DFT results

Q: What does PBEsol give for PtAg₅ (space group P6̄2m) (remark: without LO-TO splitting)?
A: The highest zone-center phonon frequency is 183 cm⁻¹.

Task: estimate the r2SCAN result for the Cu₂GeS₂Te (100) surface (space group Imm2) (thickness t = 3.9 Å).
Answer: electron affinity 4.23 eV

Q: What does r2SCAN give for the point defect Oᵢ[0] in V₅P₃N (space group P6₃/mcm) (36-atom simulation cell)?
A: The density of states within about 0.4 eV of the Fermi level is 0.779 states/eV per atom.

Task: estimate the r2SCAN+SOC result for the LaYRuPd (110) surface (space group F4̄3m) (thickness t = 4.9 Å).
Answer: surface energy 0.91 J/m²

Q: What does PBEsol give for the point defect Mn_Co in Co₃CuS₈ (space group R3̄) (1/6 substitution)?
A: The density of states within about 0.4 eV of the Fermi level is 0.518 states/eV per atom, the spin polarisation near the Fermi level is 10.02 %, the net spin moment of the cell is 1.377 μB and the largest spin moment on one atom is 0.370 μB.

Task: estimate the LDA result for the KCuTe (112̄0) surface (space group P6₃/mmc) (thickness t = 4.4 Å).
Answer: calculated smallest direct gap 2.114 eV

Task: estimate the PET-OMat-S (machine-learned potential) result for CaMgSb (space group I4/mmm).
Answer: elastic constant C44 24.00 GPa, Poisson's ratio (Hill average) 0.223, longitudinal speed of sound in a polycrystal 4.579 km/s, transverse speed of sound in a polycrystal 2.736 km/s and elastic Debye temperature 300.6 K

Q: What does PBEsol give for the point defect Ti_In in InGaAl₂O₆ (space group R3̄) (1/4 substitution)?
A: The substitution energy is -2.93 eV.

Q: What does LDA give for the point defect Ir_Nb[0] (site 1 of 2) in Nb₂Mo₄IrAl (space group Pm) (32 atoms per supercell, pure elements as reference) (remark: doubtful: it includes the strain energy of another functional's geometry)?
A: The formation energy is -0.02 eV.

Q: What does PBEsol give for a neutral Nb vacancy (site 1 of 4) in TaNb7N5 (space group Amm2) (26-atom cell, from the pure elements)?
A: The formation energy is 2.84 eV.

Q: What does PBEsol give for La2Ni4GeP3 (space group P-4m2)?
A: The density of states within about 0.4 eV of the Fermi level is 0.532 states/eV per atom.

Task: estimate the HSE06 result for the (110) surface of SnPtGe (space group F-43m) (4.4 Å film).
Answer: calculated band gap 0.00 eV